Computed values

When a neutral Y vacancy (site 1 of 2) in LaY3Te4 (Cmmm) (48-atom cell, from the pure elements) is calculated with r2SCAN+rVV10, the energy of formation is 0.7 eV.
When a neutral La-site vacancy (VLa) (3-fold site) in La$_{8}$Ge$_{5}$Sb (I-4) (28-atom simulation cell, with respect to the elemental phases) is calculated with PET-OMat-S (machine-learned potential), the energy of formation is 2.6 eV.
We ran r²SCAN on a neutral Sc-site vacancy (VSc) in ScZn$_{2}$Ge (P4/mmm) (32-atom simulation cell, with respect to the elemental phases) (remark: doubtful) and found that its energy of formation is 2.7 eV.
When a neutral Zn-on-Ga antisite (ZnGa) in MgAg$_{3}$ZnGa (P2$_{1}$/m) (36-atom simulation cell, with respect to the elemental phases) is calculated with HSE06 (remark: doubtful: it includes the strain energy of another functional's geometry), the energy of formation is 0.0 eV.
When a neutral Ag vacancy (site 2 of 2) in TiAg3Zn12 (P4/mmm) (32-atom cell, from the pure elements) is calculated with PBEsol, the energy of formation is 0.8 eV.
When a neutral Ca-on-Sr antisite (CaSr) in ordered Sr$_{0.75}$Ca$_{0.25}$O (Pm-3m) (32-atom simulation cell, with respect to the elemental phases) is calculated with SevenNet-l3i5+D3(BJ) (machine-learned potential), the energy of formation is -0.4 eV.
We ran WC on a neutral O-site vacancy (VO) in TiSiO$_{4}$ (F-43m) (24-atom simulation cell, with respect to the elemental phases) and found that its energy of formation is 5.6 eV.
We ran r2SCAN+SOC on a neutral Sr-site vacancy (VSr) (7-fold site) in Sr$_{2}$Ga$_{3}$ (Cmcm) (50-site supercell, μ_Sr at the Sr-rich limit) (remark: doubtful: it includes the strain energy of another functional's geometry) and found that its energy of formation is 2.5 eV.
When a neutral Pd-on-In antisite (PdIn) in Ti$_{2}$Pd$_{2}$InSb (Fdd2) (24-atom simulation cell, with respect to the elemental phases) is calculated with r²SCAN, the energy of formation is 1.9 eV.
We ran HSE06 on a neutral C-site vacancy (VC) in TiNb$_{5}$C$_{3}$ (R3) (36-atom simulation cell, with respect to the elemental phases) (remark: doubtful: it includes the strain energy of another functional's geometry) and found that its energy of formation is 3.0 eV.
We ran r²SCAN on a neutral H interstitial in Ga4Al3P3As4 (Cm) (28-atom cell, from the pure elements) and found that its energy of formation is 1.9 eV.
When a neutral Zn vacancy (site 2 of 3) in Zn6Se5Te (P31m) (36-atom cell, from the pure elements) is calculated with PET-OMat-S (machine-learned potential), the energy of formation is 2.7 eV.
We ran PET-OMAD-S+D3(BJ) (machine-learned potential) on a neutral B-on-P antisite (next to 2 B) in Ga3BNP3 (Amm2) (32-atom cell, from the pure elements) and found that its energy of formation is 2.7 eV.
We ran PBEsol on a neutral Ba vacancy in BaCaIr2N2 (P-4m2) (24-atom cell, from the pure elements) (remark: doubtful) and found that its energy of formation is 4.4 eV.
When a neutral Ta-site vacancy (VTa) (14-fold site) in Ta$_{3}$W$_{4}$ (I4/mmm) (35-site supercell, μ_Ta at the Ta-rich limit) is calculated with PET-OMAD-S (machine-learned potential), the energy of formation is 3.9 eV.
When a neutral Zn-on-Au antisite (ZnAu) (next to 2 Ag, 3 Au and 7 Zn) in Au$_{5}$Ag$_{2}$Zn$_{5}$ (C2/m) (36-atom simulation cell, with respect to the elemental phases) is calculated with OFR2 (remark: doubtful: it includes the strain energy of another functional's geometry), the energy of formation is 0.4 eV.
When a neutral Co vacancy (4-fold site) in FeCo6P4 (P-6m2) (33-atom cell, from the pure elements) is calculated with MACE-MPA-0 (machine-learned potential) (remark: not the ground state), the energy of formation is 1.0 eV.
When a neutral Sb-on-Ga antisite (SbGa) (site 1 of 6) in InGa$_{6}$P$_{3}$Sb$_{4}$ (Cm) (42-atom simulation cell, with respect to the elemental phases) is calculated with r²SCAN, the energy of formation is 1.7 eV.
We ran r²SCAN on a neutral Mn-site vacancy (VMn) in MnNi$_{2}$Zn (P4/mmm) (32-atom simulation cell, with respect to the elemental phases) and found that its energy of formation is 2.4 eV.
When a neutral Hg-on-S antisite (HgS) (next to 3 Hg and 1 Zn) in HgZn$_{2}$SSe$_{2}$ (Pm) (24-atom simulation cell, with respect to the elemental phases) is calculated with PBEsol, the energy of formation is 2.1 eV.
When a neutral Ir-on-Rh antisite (IrRh) in La$_{2}$Ir$_{3}$RhSi$_{4}$ (P-4m2) (40-atom simulation cell, with respect to the elemental phases) is calculated with PET-MAD-S 1.6 (machine-learned potential), the energy of formation is 0.0 eV.
We ran HSE06 on a neutral Nb-site vacancy (VNb) (14-fold site) in ordered Ta$_{0.5}$Nb$_{0.5}$W$_{1.75}$Mo$_{0.25}$ (P3m1) (36-atom simulation cell, with respect to the elemental phases) (remark: doubtful: it includes the strain energy of another functional's geometry) and found that its energy of formation is 5.0 eV.
We ran r²SCAN on a neutral Si interstitial (Si$_\text{i}$) in ordered Sn$_{0.25}$Ge$_{0.125}$Si$_{0.625}$ (P3m1) (64-atom simulation cell, with respect to the elemental phases) (remark: doubtful) and found that its energy of formation is 2.8 eV.
We ran PET-MAD-S 1.6 (machine-learned potential) on a neutral Si-site vacancy (VSi) (site 3 of 11) in Ge$_{4}$Si$_{11}$C (Cm) (32-atom simulation cell, with respect to the elemental phases) and found that its energy of formation is 1.8 eV.